First-principles data

When MoCp adsorbed on Mo(321) is calculated with rev-vdW-DF2, the shortest bond from adsorbate Mo to surface Mo is 2.45 Å, the closest C(ads)–Mo(surf) contact is 2.26 Å, the closest H(ads)–Mo(surf) contact is 2.10 Å, the longest Mo-C bond length in the adsorbate is 2.57 Å, the maximum C–C bond distance in the adsorbate is 1.54 Å and the r(C–H) within the adsorbate is 1.14 Å.